Computed values

[HSE06] wurtzite gallium nitride, gold interstitial defect (Auᵢ), charge 0, spin 1/2, about C1 symmetry, nucleus: N with 4 Ga at 1.93 to 1.98 Å, 3.08 Å from the atom with the most spin: smallest-magnitude principal value of the ¹⁴N hyperfine tensor = 23.9 MHz, principal component of A(¹⁴N) with the second-largest magnitude = 23.9 MHz, principal ¹⁴N hyperfine coupling constant of largest magnitude = 31.2 MHz, core contribution to A_iso(¹⁴N) = -1.91 MHz
[HSE06] wurtzite aluminum nitride (#186), hafnium-oxygen pair (Hf_Al–O_N), charge +1, spin 1/2, about C1 symmetry, nucleus: N with 3 Al at 1.87 to 1.90 Å and 1 Hf at 2.10 Å, 2.1 Å from the atom with the most spin: smallest-magnitude principal value of the ¹⁴N hyperfine tensor = 11.6 MHz, principal component of A(¹⁴N) with the second-largest magnitude = 11.7 MHz, principal ¹⁴N hyperfine coupling constant of largest magnitude = 17.1 MHz, core contribution to A_iso(¹⁴N) = -1.32 MHz